Computed values

* Al4NP3 [R3m], Sb substituting for P (site 3 of 3), 1 in 12: HSE (remark: doubtful: it includes the strain energy of another functional's geometry) substitutional energy 2.2 eV
* Al$_2$BaGe$_2$ [I4/mmm], Sn-on-Ge substitution, 1 in 10: r²SCAN (remark: doubtful: it includes the strain energy of another functional's geometry) substitutional energy 0.5 eV
* Cl$_5$Cs$_2$Sc [P4/mmm], I-on-Cl substitution (6-fold site), 1 in 20: LDA (remark: doubtful: it includes the strain energy of another functional's geometry) substitutional energy 1.6 eV
* 1T-HfTe$_2$ [P$\bar{3}$m1], Ga-on-Hf substitution, 1 in 9: rev-vdW-DF2 (remark: doubtful: it includes the strain energy of another functional's geometry) substitutional energy 2.7 eV
* wurtz-stannite Cu$_2$MgSe$_4$Si, Be-on-Cu substitution, 1 in 8: HSE (remark: doubtful: the cell isn't fully relaxed) substitutional energy 1.3 eV
* PdSnY [P31m], Ni-on-Pd substitution (next to 6 Sn and 3 Y), 1 in 9: r²SCAN substitutional energy 0.7 eV
* ScRh4 [C2/m], Lu substituting for Sc, 1 in 6: r²SCAN substitutional energy 0.3 eV
* SnGe6Si9 [Pm], P substituting for Si (site 1 of 9), 1 in 18: r²SCAN substitutional energy 0.4 eV
* Al$_2$La$_3$O$_7$ [I4/mmm], Sn-on-Al substitution, 1 in 8: GGA-PBEsol substitutional energy 6.9 eV
* Au$_3$CaY$_2$ [P4/mmm], Ni-on-Au substitution (14-fold site), 1 in 12: r²SCAN substitutional energy 1.4 eV
* Al$_3$Ni$_2$Pt [Pmmm], In-on-Al substitution (next to 6 Al, 6 Ni and 2 Pt), 1 in 12: r²SCAN substitutional energy 1.4 eV
* trigonal silver fulminate (AgNCO) [R-3], Zn substituting for Ag, 1 in 6: LDA (remark: doubtful: it includes the strain energy of another functional's geometry) substitutional energy 0.3 eV
* Ge$_5$Si$_2$Sn$_5$ [Pm], Sb-on-Ge substitution (next to 2 Ge and 2 Sn), 1 in 10: GGA-PBEsol (remark: doubtful) substitutional energy 0.4 eV
* AlInSb$_2$ [Pm], Sn-on-In substitution (site 3 of 3), 1 in 12: vdW-DF3-opt2 (remark: doubtful: it includes the strain energy of another functional's geometry) substitutional energy 0.5 eV
* O$_3$SrTe [P2$_1$/c], S-on-O substitution (site 3 of 3), 1 in 24: r2SCAN+rVV10 substitutional energy 2.4 eV
* Ba$_2$CdO$_6$W [I4/m], Ca-on-Ba substitution, 1 in 6: LDA (remark: doubtful: it includes the strain energy of another functional's geometry) substitutional energy 0.7 eV